Calculated properties

Q: What does r²SCAN+rVV10 give for chalcopyrite MgSiAs2 (I-42d)?
A: The magnetization M is 0.00 Bohr magnetons per atom.

Q: What does DFT-r2SCAN give for triclinic BiNiO(AsO$_4$) (P$\bar{1}$)?
A: The magnetization M is 0.00 Bohr magnetons per atom.

Task: estimate the DFT-r2SCAN result for hexagonal Sc$_4$AsTe$_3$ (P6$_3$/mmc).
Answer: magnetization M 0.00 Bohr magnetons per atom

Task: estimate the DFT-r2SCAN result for monoclinic In$_5$S$_5$Cl (P2$_1$/m).
Answer: magnetization M 0.00 Bohr magnetons per atom